Computed values

Within ωB97M-V//ωB97X-D3(BJ), the V(NH2)3⁻ + O dissociation channel of electron attachment to an isolated VO(NH2)3 molecule (remark: not checked against measurements; unsure, as CCSD(T) disagrees) is found to have a thermochemical reaction threshold ΔE(0 K) of 5.39 eV.
the gas-phase dissociative electron attachment e⁻ + IrMeCl3 → IrMeCl2 + Cl⁻ was studied in PBE0-D3(BJ)//ωB97X-D3(BJ) (remark: not checked against measurements), where its thermochemical reaction threshold ΔE(0 K) equals -1.07 eV.
the gas-phase dissociative ionization e⁻ + InCl2(NEt2) → InCl(NEt2) + Cl⁺ + 2 e⁻ was studied in B2GP-PLYP-D3(BJ)//ωB97X-D3(BJ) (remark: not checked against measurements), where its thermochemical reaction threshold ΔE(0 K) equals 16.50 eV.
the gas-phase dissociative electron attachment e⁻ + GaMe(O2CH) → Ga(O2CH)⁻ (rearranged) + CH3 was studied in PBE0-D3(BJ)//ωB97X-D3(BJ) (remark: not checked against measurements), where its thermochemical reaction threshold ΔE(0 K) equals 0.88 eV.
Within PBE0-D3(BJ)//ωB97X-D3(BJ), gas-phase negative ion formation via e⁻ + SnCl(NH2)3 → Sn(NH2)3 + Cl⁻ (remark: not checked against measurements) is found to have a thermochemical reaction threshold ΔE(0 K) of 0.33 eV.
Within CCSD(T)//ωB97X-D3(BJ), the gas-phase dissociative ionization e⁻ + InMe(O2CH) → In(O2CH)⁺ + CH3 + 2 e⁻ (remark: not checked against measurements) is found to have a thermochemical reaction threshold ΔE(0 K) of 9.82 eV.
the appearance of Cl⁺ from gaseous GeCl(OH)3 under electron impact (co-products: Ge(OH)3 + 2 e⁻) was studied in CCSD(T)//ωB97X-D3(BJ) (remark: not checked against measurements), where its thermochemical reaction threshold ΔE(0 K) equals 17.08 eV.
Within PBE0-D3(BJ)//ωB97X-D3(BJ), the gas-phase dissociative electron attachment e⁻ + GaF3 → GaF2 + F⁻ (remark: not checked against measurements) is found to have a thermochemical reaction threshold ΔE(0 K) of 1.73 eV.
Within ωB97M-V//ωB97X-D3(BJ), the gas-phase dissociative ionization e⁻ + SnH3(OMe) → SnH2(OMe)⁺ + H + 2 e⁻ (remark: not checked against measurements) is found to have a thermochemical reaction threshold ΔE(0 K) of 10.43 eV.
Within PBE0-D3(BJ)//ωB97X-D3(BJ), the gas-phase ion-pair formation e⁻ + WHCl2 → WCl2⁺ + H⁻ + e⁻ (remark: not checked against measurements) is found to have a thermochemical reaction threshold ΔE(0 K) of 10.32 eV.
the PdI⁻ + I dissociation channel of electron attachment to an isolated PdI2 molecule was studied in CCSD(T)//ωB97X-D3(BJ) (remark: not checked against measurements), where its thermochemical reaction threshold ΔE(0 K) equals -0.60 eV.
the gas-phase dissociative electron attachment e⁻ + SiMeI2 → SiMeI + I⁻ was studied in ωB97M-V//ωB97X-D3(BJ) (remark: not checked against measurements), where its thermochemical reaction threshold ΔE(0 K) equals -1.17 eV.
Within CCSD(T)//ωB97X-D3(BJ), dissociative ionization of gaseous MgF(NH2) to MgF⁺ + NH2 + 2e⁻ by electron impact (remark: not checked against measurements) is found to have a thermochemical reaction threshold ΔE(0 K) of 11.37 eV.
Within r2SCAN-D4//ωB97X-D3(BJ), the gas-phase ion-pair formation e⁻ + HfMeF2 → HfF2⁺ + CH3⁻ + e⁻ (remark: not checked against measurements) is found to have a thermochemical reaction threshold ΔE(0 K) of 10.72 eV.
the ion-pair process e⁻ + Ir(CO)2(NO) → [Ir(CO)(NO)]⁻ + [CO]⁺ + e⁻ (gas phase) was studied in r2SCAN-D4//ωB97X-D3(BJ) (remark: not checked against measurements), where its thermochemical reaction threshold ΔE(0 K) equals 14.02 eV.
Within B2GP-PLYP-D3(BJ)//ωB97X-D3(BJ), the gas-phase dissociative electron attachment e⁻ + HfH(NMe2)2 → HfH(NMe2) + NMe2⁻ (remark: not checked against measurements; the spin-orbit correction may lower a closed shell slightly too much) is found to have a thermochemical reaction threshold ΔE(0 K) of 3.62 eV.
Within ωB97M-V//ωB97X-D3(BJ), the gas-phase ion-pair formation e⁻ + GaCl2(OCH2CF3) → GaCl(OCH2CF3)⁺ (rearranged) + Cl⁻ + e⁻ (remark: not checked against measurements) is found to have a thermochemical reaction threshold ΔE(0 K) of 8.18 eV.
Within B2GP-PLYP-D3(BJ)//ωB97X-D3(BJ), dissociative ionization of gaseous BiH by electron impact to give Bi + H⁺ + 2 e⁻ (remark: not checked against measurements) is found to have a thermochemical reaction threshold ΔE(0 K) of 15.70 eV.
the gas-phase dissociative ionization e⁻ + CrO2HEt → CrO2H + C2H5⁺ + 2 e⁻ was studied in CCSD(T)//ωB97X-D3(BJ) (remark: not checked against measurements; some of this molecule's thresholds have a large triples correction), where its thermochemical reaction threshold ΔE(0 K) equals 10.86 eV.
the appearance of I⁺ from gaseous GeOI under electron impact (co-products: GeO + 2 e⁻) was studied in r2SCAN-D4//ωB97X-D3(BJ) (remark: not checked against measurements), where its thermochemical reaction threshold ΔE(0 K) equals 11.03 eV.
Within r2SCAN-D4//ωB97X-D3(BJ), the gas-phase dissociative ionization e⁻ + GaCl3(NMe3) → GaCl3 + NMe3⁺ + 2 e⁻ (remark: not checked against measurements) is found to have a thermochemical reaction threshold ΔE(0 K) of 9.11 eV.
Within PBE0-D3(BJ)//ωB97X-D3(BJ), the gas-phase dissociative electron attachment e⁻ + HfEt(NMe2)2 → HfEt(NMe2) + NMe2⁻ (remark: not checked against measurements; the spin-orbit correction may lower a closed shell slightly too much) is found to have a thermochemical reaction threshold ΔE(0 K) of 3.49 eV.
gas-phase negative ion formation via e⁻ + AsO2H → As(O)H + O⁻ was studied in r2SCAN-D4//ωB97X-D3(BJ) (remark: not checked against measurements), where its thermochemical reaction threshold ΔE(0 K) equals 2.28 eV.
the gas-phase dissociative electron attachment e⁻ + Ta(NtBu)(NEt2)2 → Ta(NtBu)(NEt2)⁻ + NEt2 was studied in ωB97M-V//ωB97X-D3(BJ) (remark: not checked against measurements), where its thermochemical reaction threshold ΔE(0 K) equals 3.27 eV.